DFT results

Q: What does rev-vdW-DF2//r2SCAN+rVV10 give for tetrakis(dimethylamido)hafnium adsorbed on a full inhibitor layer of octylphosphonic acid (bound by OctPO3H2 → PC8H18O3* + ½ H2; 5.4 per nm²) on clean (111) facet of Cu (A = 1.48 nm² per cell) (remark: not checked against measurements)?
A: The molecular adsorption energy (negative if bound) is -0.47 eV.